First-principles data

GaIr3Y2Si4 (C222, orthorhombic), substitutional Sn impurity at the Si site (Sn_Si) (site 3 of 3), 1 in 12 by HSE06 -> DOS within ~0.4 eV of E_F 0.358 states/eV per atom
Al4Ba (I4/mmm, tetragonal), substitutional Cd impurity at the Al site (Cd_Al) (5-fold site), under -1.5% of biaxial strain in the (001) plane, 1 in 20 by PBEsol -> substitutional energy -0.06 eV
AgYSe2 (P-3m1, trigonal), (11-20) surface plane, 8.0 Å film by HSE06 -> calculated electronic band gap 2.47 eV
FePt4 (R-3m), (10-11) surface, 9.4 Å film by MS-PBEl -> WF 5.30 eV